Simulation summary

InB4P5 (space group R3m) by DFT (PBEsol) => formation energy per atom -0.2 eV atom⁻¹
W3Au (space group Pm-3n) by DFT (PBEsol) (remark: doubtful) => DOS within ~0.2 eV of E_F 0.627 states/eV per atom
V3TeSe5 (space group Cm), on the lattice of Ta3TeSe5 by rVV10 => net magnetization 0.4 μB per atom
FeCo2PtNi4 (space group Pmmm) by r2SCAN+rVV10 (remark: doubtful: it includes the strain energy of another functional's geometry) => formation energy per atom -0.1 eV atom⁻¹